Simulation summary

At the r2SCAN level, P at the N position (P_N) (site 7 of 7) in V2W6CN7 (P3m1) (with 14.3% phosphorus) shows a density of states within about 0.4 eV of the Fermi energy of 0.427 states/eV per atom.